First-principles data

PET-OMat-S (machine-learned potential) run on Hf2CN (R-3m), (11-20) surface plane, 9.7 Å thick film finished: surface energy = 2.94 J/m²
MACE-MPA-0 (machine-learned potential) run on sodium manganese chloride (Na2MnCl4) (Pbam), (010) surface plane, 6.0 Å thick film finished: surface energy = 0.25 J/m²
PET-OMat-S (machine-learned potential) run on Heusler FeCo2Ge (Fm-3m), (110) surface, 8.1 Å film finished: surface energy = 1.57 J/m²
DFT-PBEsol run on indium gallium aluminum antimonide (InGa2AlSb4) (P3m1), (11-20) surface plane, 8.8 Å thick film finished: surface energy = 0.45 J/m²
DFT-PBE run on Ir, (001) surface plane, 11.6 Å thick film finished: surface energy = 2.79 J/m²
MACE-MPA-0 (machine-learned potential) run on akimotoite (MgSiO3) (R-3), (11-20) surface, 7.2 Å film finished: surface energy = 1.28 J/m²
DFT-PBEsol run on indium gallium arsenide (InGaAs2) (P3m1), (11-20) surface plane, 4.1 Å thick film finished: surface energy = 0.44 J/m²
DFT (r2SCAN) run on ilmenite NiTiO3 (R-3), (0001) surface, 4.5 Å film (remark: not the ground state; doubtful: it includes the strain energy of another functional's geometry) finished: surface energy = 2.08 J/m²
DFT (r2SCAN) run on hcp La, (10-10) surface plane, 15.9 Å thick film (remark: doubtful: it includes the strain energy of another functional's geometry) finished: surface energy = 0.76 J/m²
Stillinger-Weber (force field) run on zinc-blende GaN, (110) surface plane, 11.0 Å thick film finished: surface energy = 2.42 J/m²
DFT-PBE run on magnesium cadmium oxide (Mg3Cd2O5) (Immm), (010) surface plane, 8.9 Å thick film (remark: doubtful: it includes the strain energy of another functional's geometry) finished: surface energy = 0.54 J/m²
rSCAN run on Sc3C2F (P-3m1), (11-20) surface plane, 5.0 Å thick film (remark: doubtful: it includes the strain energy of another functional's geometry) finished: surface energy = 2.40 J/m²
DFT (r2SCAN) run on NiAs-type NiSb, (11-20) surface plane, 7.8 Å thick film finished: surface energy = 1.03 J/m²
PET-OMAD-S (machine-learned potential) run on CrB-type ScSi, (001) surface plane, 9.1 Å thick film finished: surface energy = 1.57 J/m²
PET-OMat-S (machine-learned potential) run on WSiC2 (R3m), (11-20) surface plane, 4.7 Å thick film finished: surface energy = 1.97 J/m²
DFT-PBE run on scheelite-type PbWO4 (I41/a), (001) surface plane, 9.2 Å thick film finished: surface energy = 0.26 J/m²
PET-OMat-S+D3(BJ) (machine-learned potential) run on chalcopyrite-type LiPN2, (110) surface plane, 9.7 Å thick film finished: surface energy = 2.39 J/m²
DFT-PBEsol run on alpha-quartz-type CO2, (0001) surface plane, 6.1 Å thick film finished: surface energy = -0.72 J/m²
PET-OMat-S (machine-learned potential) run on iron boride (FeB) (Cmcm), (001) surface plane, 8.9 Å thick film finished: surface energy = 3.03 J/m²
DFT (r2SCAN) run on HfMoCN (P3m1), (11-20) surface plane, 7.5 Å thick film (remark: doubtful: it includes the strain energy of another functional's geometry) finished: surface energy = 2.74 J/m²
DFT-PBE run on GeSiO4 (Pc), (010) surface plane, 21.2 Å thick film (remark: doubtful: it includes the strain energy of another functional's geometry) finished: surface energy = 1.36 J/m²
PET-OMat-S (machine-learned potential) run on bismuth selenide (Bi2Se3) (Pnma), (100) surface plane, 11.6 Å thick film finished: surface energy = 0.04 J/m²
PET-OMat-S (machine-learned potential) run on Cu2SnBi (P-6m2), (11-20) surface, 8.5 Å film finished: surface energy = 0.68 J/m²
DFT-PBEsol run on LiInO2 (R-3m), (11-20) surface, 7.9 Å film finished: surface energy = 1.45 J/m²
PBE+D3(BJ) run on Zn2SSe (R3m), (11-20) surface plane, 5.8 Å thick film (remark: doubtful: it includes the strain energy of another functional's geometry) finished: surface energy = 0.62 J/m²
SevenNet-l3i5 (machine-learned potential) run on titanium iron boride (TiFeB2) (Pmn21), (110) surface plane, 8.0 Å thick film (remark: not the ground state) finished: surface energy = 2.50 J/m²
PBE+D3(BJ) run on Cd3S2Se (P3m1), (11-20) surface plane, 8.5 Å thick film (remark: doubtful: it includes the strain energy of another functional's geometry) finished: surface energy = 0.48 J/m²
PET-MAD-S 1.6 (machine-learned potential) run on alpha-PbF2 (Pnma), (010) surface plane, 9.6 Å thick film finished: surface energy = 0.40 J/m²
DFT-PBE run on calcium vanadium oxide (CaV2O6) (C2/m), (010) surface plane, 5.5 Å thick film finished: surface energy = 0.30 J/m²
DFT-PBEsol run on indium gallium telluride (InGaTe2) (R-3m), (11-20) surface plane, 6.3 Å thick film finished: surface energy = 0.40 J/m²
MACE-MPA-0 (machine-learned potential) run on intermetallic Co2CuAl (C2/c), (001) surface plane, 4.1 Å thick film finished: surface energy = 1.58 J/m²
DFT-PBEsol run on thallium aluminum indium selenide (Tl2AlInSe4) (I-42m), (100) surface plane, 12.0 Å thick film finished: surface energy = 0.19 J/m²